First-principles data

Calculations on ErCoSi2 (space group Cmcm) with vdW-DF2 yield an electronic DOS in a window of about ±0.2 eV centered on the Fermi energy of 1.459 states/eV per atom, a spin polarisation near the Fermi level of -64.02 % and a largest atomic spin magnetic moment of 2.586 μ_B.
With TM, we obtain for ordered ZrIn$_{0.5}$Al$_{0.5}$ (space group I$\bar{4}$m2) an electronic DOS in a window of about ±0.2 eV centered on the Fermi energy of 0.551 states/eV per atom and an average Fermi velocity of 3.086 10⁵ m/s.
With WC, we obtain for a SrPt$_{2}$Ge(10$\bar{1}$0) slab (space group P6$_{3}$/mmc) (7.5 Å slab) (remark: doubtful) an electronic DOS in a window of about ±0.2 eV centered on the Fermi energy of 0.513 states/eV per atom.
Calculations on Ru$_{2}$CoNi$_{3}$ (space group P3m1) with DFT (PBEsol) yield an electronic DOS in a window of about ±0.2 eV centered on the Fermi energy of 1.533 states/eV per atom, a spin polarisation near the Fermi level of -41.64 %, a Hill shear modulus of 107.8 GPa, a Hill-averaged Young's modulus of 283.1 GPa, an elastic constant C$_{11}$ of 421.7 GPa and an elastic constant C$_{12}$ of 191.9 GPa.
With HSE03, we obtain for a GdCu$_{2}$Ge$_{2}$(100) slab (space group I4/mmm) (6.0 Å slab) an electronic DOS in a window of about ±0.2 eV centered on the Fermi energy of 0.418 states/eV per atom, a spin polarisation near the Fermi level of 30.02 % and a largest atomic spin magnetic moment of 7.297 μ_B.
With r²SCAN+SOC, we obtain for a PtBi$_{2}$(001) slab (space group Pnnm) (10.4 Å slab) (remark: doubtful) an electronic DOS in a window of about ±0.2 eV centered on the Fermi energy of 0.528 states/eV per atom.
Calculations on BaPdGe$_{2}$ (space group R$\bar{3}$m) with WC yield an electronic DOS in a window of about ±0.2 eV centered on the Fermi energy of 0.357 states/eV per atom and an average Fermi velocity of 5.707 10⁵ m/s.
With r2SCAN meta-GGA, we obtain for the (101) surface of VMo4Si3 (space group I4/mcm) (6.4 Å film) an electronic DOS in a window of about ±0.2 eV centered on the Fermi energy of 0.743 states/eV per atom.
Calculations on the (100) surface of IrCo4Al5 (space group Cmmm) (8.1 Å film) with OFR2 yield an electronic DOS in a window of about ±0.2 eV centered on the Fermi energy of 0.642 states/eV per atom.
With HISS, we obtain for a Ta$_{3}$MoN$_{4}$(110) slab (space group P2/m) (12.5 Å slab) an electronic DOS in a window of about ±0.2 eV centered on the Fermi energy of 0.280 states/eV per atom.
Calculations on an ordered ScSe$_{0.8}$S$_{0.2}$(100) slab (space group I4/m) (8.5 Å slab) with HISS+SOC yield an electronic DOS in a window of about ±0.2 eV centered on the Fermi energy of 0.503 states/eV per atom.
Calculations on the (010) surface of Pd4Au3 (space group Immm) (9.9 Å film) with r2SCAN meta-GGA yield an electronic DOS in a window of about ±0.2 eV centered on the Fermi energy of 1.087 states/eV per atom.
With r²SCAN+SOC, we obtain for a ScZr$_{2}$N$_{3}$(10$\bar{1}$0) slab (space group P$\bar{3}$m1) (5.5 Å slab) an electronic DOS in a window of about ±0.2 eV centered on the Fermi energy of 0.496 states/eV per atom.
Calculations on the (100) surface of ScAu8Ga2 (space group P-1) (9.9 Å film) with v2-sregTM yield an electronic DOS in a window of about ±0.2 eV centered on the Fermi energy of 0.352 states/eV per atom.
With r2SCAN meta-GGA, we obtain for a Ni$_{5}$CuAl$_{4}$(110) slab (space group P4/mmm) (4.1 Å slab) an electronic DOS in a window of about ±0.2 eV centered on the Fermi energy of 0.589 states/eV per atom.
Calculations on a ZrIn$_{3}$(100) slab (space group I4/mmm) (10.6 Å slab) with DFT (PBEsol) yield an electronic DOS in a window of about ±0.2 eV centered on the Fermi energy of 0.741 states/eV per atom.
With r2SCAN meta-GGA, we obtain for the (100) surface of Pt2Cu (space group Pnma) (7.6 Å film) an electronic DOS in a window of about ±0.2 eV centered on the Fermi energy of 0.944 states/eV per atom.
Calculations on a WRh$_{3}$(100) slab (space group Pmmn) (10.8 Å slab) with HLE17 yield an electronic DOS in a window of about ±0.2 eV centered on the Fermi energy of 1.127 states/eV per atom.
Calculations on a PdAu$_{3}$In$_{3}$Sn$_{3}$(11$\bar{2}$0) slab (space group P3m1) (6.7 Å slab) with HISS yield an electronic DOS in a window of about ±0.2 eV centered on the Fermi energy of 0.412 states/eV per atom.
With r2SCAN meta-GGA, we obtain for the (10-10) surface of ZrTiSn (space group P-62m) (19.3 Å film) an electronic DOS in a window of about ±0.2 eV centered on the Fermi energy of 0.853 states/eV per atom.
With r²SCAN-L, we obtain for a Cu$_{2}$SnS$_{3}$(010) slab (space group Imm2) (17.1 Å slab) an electronic DOS in a window of about ±0.2 eV centered on the Fermi energy of 0.040 states/eV per atom.
Calculations on a Ti$_{3}$Al(100) slab (space group Pmmn) (9.2 Å slab) with BLYP yield an electronic DOS in a window of about ±0.2 eV centered on the Fermi energy of 1.315 states/eV per atom.
With DFT (PBEsol), we obtain for the (001) surface of Ni4CuSe8 (space group F-43m) (4.9 Å film) an electronic DOS in a window of about ±0.2 eV centered on the Fermi energy of 0.601 states/eV per atom.
With DFT (PBEsol), we obtain for Ni2HoGe2 (space group I4/mmm) (remark: not the ground state) an electronic DOS in a window of about ±0.2 eV centered on the Fermi energy of 1.966 states/eV per atom, a spin polarisation near the Fermi level of -63.57 % and a largest atomic spin magnetic moment of 3.618 μ_B.
Calculations on IrRhZn4Si2 (space group P-6m2) with r2SCAN meta-GGA yield an electronic DOS in a window of about ±0.2 eV centered on the Fermi energy of 0.168 states/eV per atom.
With HISS, we obtain for Pt3Si (space group C2/m) an electronic DOS in a window of about ±0.2 eV centered on the Fermi energy of 0.125 states/eV per atom.
With r²SCAN+SOC, we obtain for a VMo$_{2}$(001) slab (space group I4/mmm) (4.6 Å slab) an electronic DOS in a window of about ±0.2 eV centered on the Fermi energy of 1.145 states/eV per atom, a largest atomic spin magnetic moment of 0.949 μ_B and a maximum magnitude of the site-projected orbital moment of 0.020 μ_B.
With DFT (PBEsol), we obtain for a Zr$_{5}$NbC$_{5}$(100) slab (space group C2/m) (4.9 Å slab) an electronic DOS in a window of about ±0.2 eV centered on the Fermi energy of 0.617 states/eV per atom.
Calculations on a ZrCu$_{2}$Sn(10$\bar{1}$0) slab (space group P6$_{3}$/mmc) (11.1 Å slab) with DFT (PBEsol) yield an electronic DOS in a window of about ±0.2 eV centered on the Fermi energy of 0.386 states/eV per atom.
With DFT-LDA, we obtain for a NbV$_{4}$W$_{5}$(110) slab (space group P4/mmm) (8.7 Å slab) an electronic DOS in a window of about ±0.2 eV centered on the Fermi energy of 0.901 states/eV per atom.
With DFT (PBEsol), we obtain for the (0001) surface of MnIr2Al4 (space group R-3m) (20.1 Å film) an electronic DOS in a window of about ±0.2 eV centered on the Fermi energy of 0.437 states/eV per atom, a spin polarisation near the Fermi level of -38.91 % and a largest atomic spin magnetic moment of 3.056 μ_B.
Calculations on a Co$_{8}$Si(110) slab (space group I4/mmm) (20.8 Å slab) with optPBE-vdW yield an electronic DOS in a window of about ±0.2 eV centered on the Fermi energy of 1.200 states/eV per atom, a spin polarisation near the Fermi level of -63.18 % and a largest atomic spin magnetic moment of 1.637 μ_B.